Simulation summary

## CaCu₃Fe₂Sb₂O₁₂ (Pn-3, no. 201)
r2SCAN+U results
mean Bader charge on calcium atoms: 1.62 e
mean Bader charge on copper atoms: 1.22 e
mean Bader charge on iron atoms: 1.98 e
mean Bader charge on antimony atoms: 3.06 e
mean Bader charge on oxygen atoms: -1.28 e

## Ti₂NiPtGe₂ (Pm, no. 6)
r2SCAN+SOC results
valence-band spin-splitting energy: 0.00 meV
spin splitting of the conduction band: 8 meV
coefficient α of the linear-in-k spin splitting in the conduction band: 0.13 eV Å